Simulation summary

| Formula | Space group | Functional | Result |
|---|---|---|---|
| La3ThPa2N6 | C2/m | DFT (r2SCAN) | ΔEf -1.74 eV/atom |
| Sc₄Ta₂Al₃C₃ | C2/c | DFT (r2SCAN) | density of states at the Fermi level 0.46 per eV per atom |
| Cs2KMn3F12 | C2/c | r2SCAN+U | bandgap pressure coefficient αP -57.4 meV/GPa; calculated hydrostatic deformation potential of the gap (dE_g/dlnV) 1.77 eV; calculated direct-gap volume deformation potential aV 2.01 eV; logarithmic derivative of the magnetic moment with respect to volume 0.03; bulk modulus −V(∂P/∂V) 30.8 GPa |
| Ti₂Pt₂Zn | P4/mbm | DFT (r2SCAN) | ΔEf -0.78 eV/atom |